First-principles data

Zr$_{5}$CoPb$_{3}$ [P6$_{3}$/mcm] / r2SCAN / modulus of rigidity (G): 57.7 GPa / tensile modulus: 146 GPa / transverse contraction ratio: 0.27 / D$_{calc}$: 9.59 g cm⁻³ / bulk modulus of elasticity: 106 GPa / universal anisotropy index A^U: 0.06
La$_{2}$MgNbO$_{6}$ [P2$_{1}$/c] / r2SCAN / modulus of rigidity (G): 70.4 GPa / tensile modulus: 183 GPa / transverse contraction ratio: 0.30 / D$_{calc}$: 6.35 g cm⁻³ / bulk modulus of elasticity: 154 GPa / universal anisotropy index A^U: 0.30
Ba2NiZrS5 [Cmc21] / r²SCAN+rVV10 / modulus of rigidity (G): 24.6 GPa / tensile modulus: 63.4 GPa / transverse contraction ratio: 0.29 / D$_{calc}$: 4.42 g cm⁻³ / bulk modulus of elasticity: 48.2 GPa / universal anisotropy index A^U: 1.1
SrSO$_{3}$ (strontium sulfite) [P2$_{1}$/m] / r2SCAN / modulus of rigidity (G): 36.1 GPa / tensile modulus: 91.3 GPa / transverse contraction ratio: 0.26 / D$_{calc}$: 3.94 g cm⁻³ / bulk modulus of elasticity: 61.7 GPa / universal anisotropy index A^U: 0.54 [experiment: SrSO3 (orthorhombic): density = 3.9 g/cm³]
SrCuAl [P4/nmm] / r2SCAN / modulus of rigidity (G): 15.5 GPa / tensile modulus: 36.8 GPa / transverse contraction ratio: 0.19 / D$_{calc}$: 4.01 g cm⁻³ / bulk modulus of elasticity: 9.9 GPa / universal anisotropy index A^U: 9.9
sigma-Ni2P2O7 [P21/c] / r²SCAN+U / modulus of rigidity (G): 73.0 GPa / tensile modulus: 186 GPa / transverse contraction ratio: 0.27 / D$_{calc}$: 4.23 g cm⁻³ / bulk modulus of elasticity: 136 GPa / universal anisotropy index A^U: 0.45 [experiment: Ni2P2O7 (β, C2/m): density = 4.1698 g/cm³ (single crystal, 853 K, X-ray density, high-temperature Weissenberg X-ray)]
Gd$_{3}$Cu$_{4}$Ge$_{4}$ [Immm] / r2SCAN / modulus of rigidity (G): 69.4 GPa / tensile modulus: 170 GPa / transverse contraction ratio: 0.23 / D$_{calc}$: 8.60 g cm⁻³ / bulk modulus of elasticity: 103 GPa / universal anisotropy index A^U: 0.13 [experiment: density = 8.2 g/cm³ (Gd6Cu8Ge8 type)]
MgPd5In4 [P4/mmm] / r2SCAN / modulus of rigidity (G): 34.7 GPa / tensile modulus: 95.3 GPa / transverse contraction ratio: 0.37 / D$_{calc}$: 9.85 g cm⁻³ / bulk modulus of elasticity: 127 GPa / universal anisotropy index A^U: 2.9
Y$_{5}$Pt$_{4}$ [Pnma] / r2SCAN / modulus of rigidity (G): 18.2 GPa / tensile modulus: 51.4 GPa / transverse contraction ratio: 0.41 / D$_{calc}$: 9.79 g cm⁻³ / bulk modulus of elasticity: 93.1 GPa / universal anisotropy index A^U: 0.46
La$_{2}$Zn$_{4}$Al$_{3}$Sn [P$\bar{4}$m2] / r2SCAN / modulus of rigidity (G): 39.1 GPa / tensile modulus: 99.7 GPa / transverse contraction ratio: 0.27 / D$_{calc}$: 5.93 g cm⁻³ / bulk modulus of elasticity: 73.6 GPa / universal anisotropy index A^U: 0.18
Ag$_{3}$ZrS$_{4}$ [P$\bar{4}$3m] / r²SCAN+rVV10 / modulus of rigidity (G): 8.5 GPa / tensile modulus: 23.1 GPa / transverse contraction ratio: 0.36 / D$_{calc}$: 4.09 g cm⁻³ / bulk modulus of elasticity: 26.7 GPa / universal anisotropy index A^U: 5.4
InAgGeS4 [I-4] / r2SCAN / modulus of rigidity (G): 18.8 GPa / tensile modulus: 47.8 GPa / transverse contraction ratio: 0.27 / D$_{calc}$: 4.28 g cm⁻³ / bulk modulus of elasticity: 35.1 GPa / universal anisotropy index A^U: 0.92
La$_{2}$Cu$_{4}$Ga$_{3}$Ge [P$\bar{4}$m2] / r2SCAN / modulus of rigidity (G): 41.6 GPa / tensile modulus: 109 GPa / transverse contraction ratio: 0.31 / D$_{calc}$: 7.39 g cm⁻³ / bulk modulus of elasticity: 94.4 GPa / universal anisotropy index A^U: 0.41
Pt$_{2}$InTe$_{3}$ [P$\bar{3}$m1] / r²SCAN+rVV10 / modulus of rigidity (G): 28.9 GPa / tensile modulus: 73.9 GPa / transverse contraction ratio: 0.28 / D$_{calc}$: 9.91 g cm⁻³ / bulk modulus of elasticity: 52.3 GPa / universal anisotropy index A^U: 1.5
Ba2In3Sn2 [C2/m] / r2SCAN / modulus of rigidity (G): 20.8 GPa / tensile modulus: 52.4 GPa / transverse contraction ratio: 0.26 / D$_{calc}$: 6.28 g cm⁻³ / bulk modulus of elasticity: 35.6 GPa / universal anisotropy index A^U: 0.64
LuSBr [Pmmn] / r²SCAN+rVV10 / modulus of rigidity (G): 20.4 GPa / tensile modulus: 49.0 GPa / transverse contraction ratio: 0.20 / D$_{calc}$: 5.77 g cm⁻³ / bulk modulus of elasticity: 18.3 GPa / universal anisotropy index A^U: 3.3 [experiment: density = 5.67 g/cm³ (FeOCl type, X-ray density)]